{"compound": "InAs0.4375P0.5625/In0.4375Al0.5625As on InP(001)", "method": "HSE06+SOC", "conduction band offset (In0.4375Al0.5625As relative to InAs0.4375P0.5625) [eV]": 0.521, "valence band offset (InAs0.4375P0.5625 relative to In0.4375Al0.5625As) [eV]": 0.110, "computed band gap of InAs0.4375P0.5625 [eV]": 0.896, "computed band gap of In0.4375Al0.5625As [eV]": 1.53}
{"compound": "C2/m Ni3Sn4(001) on Fm-3m ThSe(100)", "method": "r²SCAN+rVV10", "interfacial work of separation [J/m^2]": 1.50, "shortest nearest-neighbour distance across the interface [angstrom]": 2.42, "contact potential [eV]": 1.77}